Computed values

At the HSE06 hybrid DFT level, an N atom (bonded to 3 Ga at 1.87 to 1.94 Å and 1 Ge at 2.03 Å; bonded to the added Ge; 1.6 Å into the GaN from the interface at the Ga face (0001) of GaN) at a Ga dangling bond (backed by three N) with Ge in place of the Ga (charge 0; 0.4 Å into the GaN from the interface at the Ga face (0001) of GaN) in a stack of SiO2 on the polar faces of GaN (remark: one small model of the interface) shows a N IAO charge (ground state) of -0.87 e. At the HSE06 hybrid DFT level, an N atom (bonded to 1 Si at 1.89 Å and 3 Ga at 1.95 to 1.98 Å; bonded to the added Si; 1.6 Å into the GaN from the interface at the Ga face (0001) of GaN) at a Ga dangling bond (backed by three N) with Si in place of the Ga (charge 0; 0.7 Å into the GaN from the interface at the Ga face (0001) of GaN) in a stack of Al2SiO5 on GaN(0001) (remark: one small model of the interface) shows a N IAO charge (ground state) of -0.87 e. According to HSE06 hybrid DFT, an added N atom (bonded to 3 Ge at 1.92 Å; 1.2 Å into the Ge from the interface) at a Ge dangling bond (backed by three Ge) with N in place of the Ge (charge 0; 1.2 Å into the Ge from the interface) in a stack of Al<sub>2</sub>O<sub>3</sub> on (001) germanium (remark: one small model of the interface) has a N IAO charge (ground state) of -0.83 e. According to HSE06 hybrid DFT, an added N atom (bonded to 1 O at 1.50 Å, 1 Si at 1.74 Å and 1 In at 2.12 Å; 1.6 Å into the amorphous SiO2 from the interface) at an O vacancy with added N (charge +1; 1.6 Å into the amorphous SiO2 from the interface) in a stack of SiO<sub>2</sub> on InGaZnO<sub>4</sub> (both amorphous, model 2) (remark: one small model of the interface) has a N IAO charge (ground state) of -0.67 e.